Compound  Space group  Theory  Calculated blueshift of the absorption onset from the bandgap [eV]  Direct-transition absorption onset at α = 10 × 10⁴ cm⁻¹ [eV]  Direct optical absorption coefficient α at λ = 589 nm [per μm]  Ideal PCE at 0.5 μm absorber thickness (direct transitions only) [%]
V4O5F7  P1  r2SCAN+U shifted to the HSE06 gap  0.16  3.34  0.00  6.8